According to r2SCAN+rVV10, trimethoxy(propyl)silane adsorbed on bare (111) face of platinum (1.07 nm² cell) (remark: its electronic state is in doubt) has a shortest adsorbate–surface O–Pt distance (O of the adsorbate, Pt of the surface) of 2.37 Å and a total Bader charge of the adsorbed molecule of 0.09 e.